{"compound": "Ba2SiTe4", "space_group": "P21/m", "method": "DFT-r2SCAN", "mass density [g cm⁻³]": 5.05, "E_compound − E_competing phases [meV/atom]": -4, "cohesion energy [eV/atom]": 3.83, "experiment": "density = 5.22 g/cm³ (monoclinic)"}
{"compound": "Ge2Se3", "space_group": "R-3m", "method": "optB86b-vdW", "mass density [g cm⁻³]": 5.71, "E_compound − E_competing phases [meV/atom]": 20, "total density of states (TDOS) at EF [per eV per atom]": 0.48}
{"compound": "Ba3CrO6 (barium chromium oxide)", "space_group": "Cmc21", "method": "DFT-r2SCAN", "mass density [g cm⁻³]": 4.61, "E_compound − E_competing phases [meV/atom]": 18, "cohesion energy [eV/atom]": 5.30}
{"compound": "MnSb4O12", "space_group": "P1", "method": "DFT-HSE06", "mass density [g cm⁻³]": 6.09, "E_compound − E_competing phases [meV/atom]": 69}
{"compound": "Ba3IrO5 (barium iridium oxide)", "space_group": "Immm", "method": "DFT-r2SCAN", "mass density [g cm⁻³]": 7.57, "E_compound − E_competing phases [meV/atom]": 21, "cohesion energy [eV/atom]": 5.32, "total density of states (TDOS) at EF [per eV per atom]": 0.24}
{"compound": "Cd3Se2S", "space_group": "Cmc21", "method": "r2SCAN+rVV10", "mass density [g cm⁻³]": 5.36, "E_compound − E_competing phases [meV/atom]": 2, "cohesion energy [eV/atom]": 2.81}
{"compound": "Sr2CuF6 (strontium copper fluoride)", "space_group": "Cmce", "method": "r2SCAN+U", "mass density [g cm⁻³]": 4.88, "E_compound − E_competing phases [meV/atom]": 36, "experiment": "Sr2CuF6 (P-4b2): density = 4.36 g/cm³ (X-ray density, X-ray powder diffraction)"}
{"compound": "MgOsO4 (magnesium osmium oxide)", "space_group": "Cmmm", "method": "DFT-r2SCAN", "mass density [g cm⁻³]": 7.12, "E_compound − E_competing phases [meV/atom]": 5, "cohesion energy [eV/atom]": 5.26}
{"compound": "Mn2NiPtSb2 (manganese nickel platinum antimonide)", "space_group": "R3m", "method": "DFT-r2SCAN", "mass density [g cm⁻³]": 9.08, "E_compound − E_competing phases [meV/atom]": 11, "cohesion energy [eV/atom]": 4.13, "total density of states (TDOS) at EF [per eV per atom]": 0.31}
{"compound": "CaSc4O6 (calcium scandium oxide)", "space_group": "C2/m", "method": "DFT-r2SCAN", "mass density [g cm⁻³]": 3.96, "E_compound − E_competing phases [meV/atom]": 128, "cohesion energy [eV/atom]": 6.59, "total density of states (TDOS) at EF [per eV per atom]": 0.33}
{"compound": "InSbS4", "space_group": "I-4", "method": "DFT-r2SCAN", "mass density [g cm⁻³]": 3.49, "E_compound − E_competing phases [meV/atom]": 113, "cohesion energy [eV/atom]": 3.13}
{"compound": "Cs3AgF6", "space_group": "I4/mmm", "method": "DFT-r2SCAN", "mass density [g cm⁻³]": 4.68, "E_compound − E_competing phases [meV/atom]": 23, "cohesion energy [eV/atom]": 3.32}
{"compound": "BiSbTe3", "space_group": "R3m", "method": "r2SCAN+rVV10", "mass density [g cm⁻³]": 6.98, "E_compound − E_competing phases [meV/atom]": 2, "cohesion energy [eV/atom]": 2.77}
{"compound": "Ti3PtN (titanium platinum nitride)", "space_group": "Pm-3m", "method": "DFT-r2SCAN", "mass density [g cm⁻³]": 8.62, "E_compound − E_competing phases [meV/atom]": 18, "cohesion energy [eV/atom]": 6.24, "total density of states (TDOS) at EF [per eV per atom]": 0.45}
{"compound": "Ba2As2Se5", "space_group": "P21", "method": "r2SCAN+rVV10", "mass density [g cm⁻³]": 5.19, "E_compound − E_competing phases [meV/atom]": -48, "cohesion energy [eV/atom]": 3.90}
{"compound": "Co3PdTe8 (cobalt palladium telluride)", "space_group": "C2/m", "method": "r2SCAN+rVV10", "mass density [g cm⁻³]": 7.79, "E_compound − E_competing phases [meV/atom]": 18, "cohesion energy [eV/atom]": 3.47, "total density of states (TDOS) at EF [per eV per atom]": 0.39}
{"compound": "BiScTe3 (bismuth scandium telluride)", "space_group": "R3m", "method": "r2SCAN+D4", "mass density [g cm⁻³]": 6.50, "E_compound − E_competing phases [meV/atom]": 24}
{"compound": "Ba(ClO3)2·H2O", "space_group": "C2/c", "method": "DFT-r2SCAN", "mass density [g cm⁻³]": 3.25, "E_compound − E_competing phases [meV/atom]": 97, "cohesion energy [eV/atom]": 3.35, "experiment": "density = 3.179 g/cm³ (monoclinic, 298 K)"}
{"compound": "B2 FeCo", "method": "OFR2", "mass density [g cm⁻³]": 8.56, "total density of states (TDOS) at EF [per eV per atom]": 0.63, "experiment": "density = 8.23 g/cm³ (wairauite, calculated from X-ray cell)"}
{"compound": "Hg3Bi4Sb2 (mercury bismuth antimonide)", "space_group": "P-1", "method": "r2SCAN+rVV10", "mass density [g cm⁻³]": 10.11, "cohesion energy [eV/atom]": 1.95, "total density of states (TDOS) at EF [per eV per atom]": 0.29}
{"compound": "intermetallic MnCo5Ga2", "space_group": "P4/mmm", "method": "DFT-r2SCAN", "mass density [g cm⁻³]": 8.81, "E_compound − E_competing phases [meV/atom]": -25, "cohesion energy [eV/atom]": 4.24, "total density of states (TDOS) at EF [per eV per atom]": 0.38}
{"compound": "perovskite CaNbO3", "method": "DFT-PBEsol", "mass density [g cm⁻³]": 4.98, "E_compound − E_competing phases [meV/atom]": 54, "total density of states (TDOS) at EF [per eV per atom]": 0.33}
{"compound": "Ga2Se5", "space_group": "C2", "method": "vdW-DF3-opt2", "mass density [g cm⁻³]": 5.15}
{"compound": "CrVW2O8", "space_group": "Cmmm", "method": "r2SCAN+U", "mass density [g cm⁻³]": 7.67, "E_compound − E_competing phases [meV/atom]": -1}
{"compound": "Ta3Nb2B6 (tantalum niobium boride)", "space_group": "Amm2", "method": "DFT-r2SCAN", "mass density [g cm⁻³]": 11.19, "E_compound − E_competing phases [meV/atom]": 1, "cohesion energy [eV/atom]": 7.57, "total density of states (TDOS) at EF [per eV per atom]": 0.24}
{"compound": "RbLi2FeO3 (rubidium lithium iron oxide)", "space_group": "Cmcm", "method": "r2SCAN+U", "mass density [g cm⁻³]": 3.81, "E_compound − E_competing phases [meV/atom]": 111}
{"compound": "Sr3RuO6", "space_group": "P21/c", "method": "DFT-r2SCAN", "mass density [g cm⁻³]": 5.25, "E_compound − E_competing phases [meV/atom]": 26, "cohesion energy [eV/atom]": 5.19}
{"compound": "MnAsO3", "space_group": "Pnma", "method": "r2SCAN+U", "mass density [g cm⁻³]": 4.34, "E_compound − E_competing phases [meV/atom]": 80}
{"compound": "Zr5NiSb3 (zirconium nickel antimonide)", "space_group": "P63/mcm", "method": "DFT-r2SCAN", "mass density [g cm⁻³]": 7.85, "E_compound − E_competing phases [meV/atom]": -38, "cohesion energy [eV/atom]": 5.31, "total density of states (TDOS) at EF [per eV per atom]": 0.68}
{"compound": "TiGeSi", "space_group": "Fdd2", "method": "DFT-PBEsol", "mass density [g cm⁻³]": 5.62, "E_compound − E_competing phases [meV/atom]": 22, "total density of states (TDOS) at EF [per eV per atom]": 0.38}
{"compound": "CsNa2PrSb2O6", "space_group": "P-3", "method": "r2SCAN+rVV10", "mass density [g cm⁻³]": 4.66}
{"compound": "ordered ZnSe0.8S0.2", "space_group": "R3m", "method": "DFT-r2SCAN", "mass density [g cm⁻³]": 5.07, "E_compound − E_competing phases [meV/atom]": 8, "cohesion energy [eV/atom]": 2.90}